According to r²SCAN, Sc-site Mo at the Σ11 (113) symmetric grain boundary ([1-10] tilt axis) of L12-type Al3Sc (segregation site: most compressed Sc, boundary area per solute atom = 1.11 nm²) (remark: not checked against measurements) has a segregation energy from a substitutional site in bulk Al3Sc (negative if bound) of -0.21 eV.

According to r²SCAN, Ti on Al sites at the coincidence-matched interface of N-terminated wurtzite AlN(000-1) with Al3Sc(111) (substitution at the most compressed Al site, coverage one solute per 1.16 nm², 4 and 13 surface cells matched, relative rotation 13.9°, AlN strained 3.2% and 3.2%) (remark: not checked against measurements; an idealized interface, with no sites tried inside the AlN) has a segregation energy from a substitutional site in bulk Al3Sc (negative if bound) of -0.29 eV.